Computed values

BiInCo₄ [P-6m2, No. 187]
functional: vdW-DF-cx
density of states within about 0.2 eV of the Fermi energy: 1.704 states/eV per atom
spin polarization near the Fermi level: -58.22 %
largest local spin magnetic moment μ_spin: 1.221 Bohr magnetons